First-principles data

Compound & System & Theory & Remark & Result \\
\hline
GeCl4 adsorbed on hydroxylated α-Al2O3(0001), with 15.3 bridging OH per nm² & coverage 0.73 per nm², intact & r²SCAN+rVV10 & - & surface deformation energy 0.00 eV; deformation energy of the adsorbate 0.01 eV; E$_{int}$ between the deformed adsorbate and surface -0.50 eV; change in nonlocal dispersion energy on adsorption -0.31 eV; change in vibrational zero-point energy (ZPE) due to adsorption 0.01 eV; highest adsorbate harmonic frequency 451 cm⁻¹ \\
NMe3 adsorbed on α-cristobalite SiO2(101) with 2.4 OSiMe3 and 2.4 OH per nm² & coverage 0.61 per nm², intact & r²SCAN+rVV10 & distant slab atoms move, so it may depend on the cell's size; one of several forms of this termination & surface deformation energy 0.44 eV; deformation energy of the adsorbate 0.01 eV; E$_{int}$ between the deformed adsorbate and surface -1.09 eV; change in nonlocal dispersion energy on adsorption -0.46 eV \\
InMe3 adsorbed on bare β-Mo2N(001) & molecular adsorption, coverage 0.69 nm⁻² & r²SCAN+rVV10 & the surface is metastable, as it has a lower form; at best metastable, as a reacted form is lower in r2SCAN+rVV10 & surface deformation energy 0.25 eV; deformation energy of the adsorbate 1.78 eV; E$_{int}$ between the deformed adsorbate and surface -4.54 eV; change in nonlocal dispersion energy on adsorption -0.67 eV \\
HCHO adsorbed on the clean, buckled-dimer Si(100)-p(2×2) surface & molecular adsorption, coverage 0.85 nm⁻² & r²SCAN+rVV10 & - & surface deformation energy 0.35 eV; deformation energy of the adsorbate 2.58 eV; E$_{int}$ between the deformed adsorbate and surface -5.61 eV; change in nonlocal dispersion energy on adsorption -0.13 eV; change in vibrational zero-point energy (ZPE) due to adsorption 0.11 eV; highest adsorbate harmonic frequency 3085 cm⁻¹ \\
atomic F adsorbed on hydroxylated β-Ga2O3(010), with 5.8 terminal OH and 5.8 bridging OH per nm² & adsorbate density 0.73 nm^-2 & r²SCAN+rVV10 & a bond of the surface opens & surface deformation energy 3.13 eV; E$_{int}$ between the deformed adsorbate and surface -5.43 eV; change in nonlocal dispersion energy on adsorption -0.10 eV; change in vibrational zero-point energy (ZPE) due to adsorption 0.05 eV; highest adsorbate harmonic frequency 542 cm⁻¹ \\
HexSH adsorbed on bare Cu2O(111) & molecular adsorption, coverage 0.81 nm⁻² & r²SCAN+rVV10 & - & surface deformation energy 0.51 eV; deformation energy of the adsorbate 0.15 eV; E$_{int}$ between the deformed adsorbate and surface -2.77 eV; change in nonlocal dispersion energy on adsorption -0.60 eV \\
atomic F adsorbed on TiN(111), with a full layer of F in the places of the next N & adsorbate density 1.08 nm^-2 & r²SCAN+rVV10 & an idealized termination; a bond of the surface opens & surface deformation energy 2.13 eV; E$_{int}$ between the deformed adsorbate and surface -6.26 eV; change in nonlocal dispersion energy on adsorption -0.12 eV; change in vibrational zero-point energy (ZPE) due to adsorption 0.06 eV; highest adsorbate harmonic frequency 487 cm⁻¹ \\
H$_{2}$S on the GaN(10$\bar{1}$0) surface, terminated by F on the outermost Ga and H on the outermost N, one per atom & molecular adsorption, coverage 1.01 nm⁻² & r²SCAN+rVV10 & - & surface deformation energy 0.03 eV; deformation energy of the adsorbate 0.00 eV; E$_{int}$ between the deformed adsorbate and surface -0.55 eV; change in nonlocal dispersion energy on adsorption -0.15 eV; change in vibrational zero-point energy (ZPE) due to adsorption 0.06 eV; highest adsorbate harmonic frequency 2687 cm⁻¹ \\
adsorbed atomic O on an unpassivated amorphous HfO$_{2}$ surface & adsorbate density 0.84 nm^-2 & r²SCAN+rVV10 & one small patch, and a learned potential made the glass & surface deformation energy 0.93 eV; E$_{int}$ between the deformed adsorbate and surface -3.78 eV; change in nonlocal dispersion energy on adsorption -0.12 eV; change in vibrational zero-point energy (ZPE) due to adsorption 0.08 eV; highest adsorbate harmonic frequency 893 cm⁻¹ \\
WOCl4 adsorbed on hydroxylated anatase TiO2(001), with 4.7 terminal OH per nm² & coverage 0.78 per nm², intact & r²SCAN+rVV10 & the real surface's reconstruction is left out & surface deformation energy 2.20 eV; deformation energy of the adsorbate 1.84 eV; E$_{int}$ between the deformed adsorbate and surface -5.25 eV; change in nonlocal dispersion energy on adsorption -0.63 eV; change in vibrational zero-point energy (ZPE) due to adsorption 0.03 eV; highest adsorbate harmonic frequency 953 cm⁻¹ \\
atomic H adsorbed on bare diamond(100), with symmetric dimers (2×1) & adsorbate density 0.99 nm^-2 & r²SCAN+rVV10 & - & surface deformation energy 0.79 eV; E$_{int}$ between the deformed adsorbate and surface -5.03 eV; change in nonlocal dispersion energy on adsorption -0.03 eV; change in vibrational zero-point energy (ZPE) due to adsorption 0.32 eV; highest adsorbate harmonic frequency 2968 cm⁻¹ \\
Hf(MeCp)2Me(OMe) adsorbed on β-Si3N4(0001) with 6.0 NH2 and 6.0 NH per nm² & molecular adsorption, coverage 0.67 nm⁻² & r²SCAN+rVV10 & - & surface deformation energy 0.03 eV; deformation energy of the adsorbate 0.02 eV; E$_{int}$ between the deformed adsorbate and surface -0.87 eV; change in nonlocal dispersion energy on adsorption -0.59 eV \\
SiHMe3 adsorbed on a free monolayer of MoS2, with one top S in 16 missing & molecular adsorption, coverage 0.72 nm⁻² & r²SCAN+rVV10 & - & surface deformation energy 0.00 eV; deformation energy of the adsorbate 0.00 eV; E$_{int}$ between the deformed adsorbate and surface -0.40 eV; change in nonlocal dispersion energy on adsorption -0.30 eV \\
ClF$_{3}$ adsorbed on H-terminated 4H-SiC(0001), with one H on each top Si atom & molecular adsorption, coverage 1.02 nm⁻² & r²SCAN+rVV10 & at best metastable, as a reacted form is lower in r2SCAN+rVV10 & surface deformation energy 0.01 eV; deformation energy of the adsorbate 0.01 eV; E$_{int}$ between the deformed adsorbate and surface -0.27 eV; change in nonlocal dispersion energy on adsorption -0.15 eV; change in vibrational zero-point energy (ZPE) due to adsorption 0.01 eV; highest adsorbate harmonic frequency 693 cm⁻¹ \\
AlH3(NMe3) adsorbed on bare C54-TiSi2(001) & molecular adsorption, coverage 0.64 nm⁻² & r²SCAN+rVV10 & the thin slab distorts; the surface is metastable, as it has a lower form & surface deformation energy 0.27 eV; deformation energy of the adsorbate 1.21 eV; E$_{int}$ between the deformed adsorbate and surface -3.80 eV; change in nonlocal dispersion energy on adsorption -0.42 eV \\
C$_{2}$H$_{2}$ on an otherwise clean Ir(111) surface & molecular adsorption, coverage 0.98 nm⁻² & r²SCAN+rVV10 & - & surface deformation energy 0.26 eV; deformation energy of the adsorbate 3.07 eV; E$_{int}$ between the deformed adsorbate and surface -6.54 eV; change in nonlocal dispersion energy on adsorption -0.29 eV; change in vibrational zero-point energy (ZPE) due to adsorption 0.10 eV; highest adsorbate harmonic frequency 3119 cm⁻¹ \\
hexafluorobutadiene adsorbed on bare Si0.5Ge0.5(100), with buckled dimers (p(2×2)) & coverage 0.82 per nm², intact & r²SCAN+rVV10 & one random arrangement of the alloy & surface deformation energy 0.58 eV; deformation energy of the adsorbate 3.74 eV; E$_{int}$ between the deformed adsorbate and surface -6.94 eV; change in nonlocal dispersion energy on adsorption -0.37 eV \\
AlMe3 adsorbed on hydroxylated wurtzite ZnO(0001), with 5.6 bridging OH per nm² & coverage 0.92 per nm², intact & r²SCAN+rVV10 & partly dissociated, with a bond stretched by over 18%; the slab has an unscreened polarization field; at best metastable, as a reacted form is lower in r2SCAN+rVV10; a bond of the surface opens & surface deformation energy 2.12 eV; deformation energy of the adsorbate 3.10 eV; E$_{int}$ between the deformed adsorbate and surface -7.53 eV; change in nonlocal dispersion energy on adsorption -0.43 eV \\
HNMe2 adsorbed on Ru(0001), with a full layer of H in fcc hollows & molecular adsorption, coverage 0.99 nm⁻² & r²SCAN+rVV10 & - & surface deformation energy 0.15 eV; deformation energy of the adsorbate 0.02 eV; E$_{int}$ between the deformed adsorbate and surface -0.84 eV; change in nonlocal dispersion energy on adsorption -0.36 eV \\
N atom adsorbed on the clean Mo(110) surface & adsorbate density 0.89 nm^-2 & r²SCAN+rVV10 & - & surface deformation energy 0.18 eV; E$_{int}$ between the deformed adsorbate and surface -6.93 eV; change in nonlocal dispersion energy on adsorption -0.10 eV; change in vibrational zero-point energy (ZPE) due to adsorption 0.08 eV; highest adsorbate harmonic frequency 565 cm⁻¹ \\
HCl adsorbed on hydroxylated m-ZrO$_{2}$(001), 7.5 bridging OH nm⁻² & molecular adsorption, coverage 0.93 nm⁻² & r²SCAN+rVV10 & at best metastable, as a reacted form is lower in r2SCAN+rVV10 & surface deformation energy 0.13 eV; deformation energy of the adsorbate 0.04 eV; E$_{int}$ between the deformed adsorbate and surface -0.59 eV; change in nonlocal dispersion energy on adsorption -0.14 eV; change in vibrational zero-point energy (ZPE) due to adsorption 0.05 eV; highest adsorbate harmonic frequency 2255 cm⁻¹ \\
W(NtBu)2(NMe2)2 adsorbed on bare Co(0001) & coverage 0.68 per nm², intact & r²SCAN+rVV10 & the program warned about an electronic state & surface deformation energy 0.87 eV; deformation energy of the adsorbate 1.48 eV; E$_{int}$ between the deformed adsorbate and surface -4.95 eV; change in nonlocal dispersion energy on adsorption -1.45 eV \\
pyridine adsorbed on AlN(0001), with NH2 on three in four of the top Al atoms and NH3 on the rest & molecular adsorption, coverage 1.00 nm⁻² & r²SCAN+rVV10 & the slab has an unscreened polarization field & surface deformation energy 0.01 eV; deformation energy of the adsorbate 0.00 eV; E$_{int}$ between the deformed adsorbate and surface -0.53 eV; change in nonlocal dispersion energy on adsorption -0.30 eV \\
HNEtMe adsorbed on bare Cu(111) & molecular adsorption, coverage 1.14 nm⁻² & r²SCAN+rVV10 & - & surface deformation energy 0.10 eV; deformation energy of the adsorbate 0.09 eV; E$_{int}$ between the deformed adsorbate and surface -1.26 eV; change in nonlocal dispersion energy on adsorption -0.40 eV \\
SiHMe3 adsorbed on bare amorphous InGaZnO4 & molecular adsorption, coverage 0.86 nm⁻² & r²SCAN+rVV10 & one small patch, and a learned potential made the glass; at best metastable, as a reacted form is lower in r2SCAN+rVV10 & surface deformation energy 0.15 eV; deformation energy of the adsorbate 0.15 eV; E$_{int}$ between the deformed adsorbate and surface -1.40 eV; change in nonlocal dispersion energy on adsorption -0.30 eV \\
RuCp2 adsorbed on hydroxylated rutile SnO2(110), with 4.7 terminal OH and 4.7 bridging OH per nm² & molecular adsorption, coverage 0.78 nm⁻² & r²SCAN+rVV10 & the gap nearly closes, so it's sensitive to the cell and method & surface deformation energy 0.02 eV; deformation energy of the adsorbate 0.00 eV; E$_{int}$ between the deformed adsorbate and surface -0.69 eV; change in nonlocal dispersion energy on adsorption -0.49 eV \\
ZnEt2 adsorbed on bare cubic TaN(100), distorted & molecular adsorption, coverage 0.65 nm⁻² & r²SCAN+rVV10 & the thin slab distorts; the surface is metastable, as it has a lower form & surface deformation energy 0.22 eV; deformation energy of the adsorbate 0.59 eV; E$_{int}$ between the deformed adsorbate and surface -2.32 eV; change in nonlocal dispersion energy on adsorption -0.63 eV \\